Calculated properties

## YAG (Y3Al5O12) (Ia-3d), Ta on Al's site, on the 16a site with 6 O neighbours at a mean 1.92 Å
HSE06 hybrid DFT results
nearest-neighbour Ta–O distance, charge state +2: 1.97 Å
Ta off-site displacement, q = +2: 0.00 Å
nearest-neighbour Ta–O distance, charge state +1: 1.98 Å
Ta off-site displacement, q = +1: 0.00 Å
nearest-neighbour Ta–O distance, charge state 0: 2.08 Å
Ta off-site displacement, q = 0: 0.00 Å

## monoclinic HfO2 (P21/c), interstitial Ta
r2SCAN meta-GGA results
remark: this charge state isn't settled
nearest-neighbour Ta–O distance, charge state +3: 2.02 Å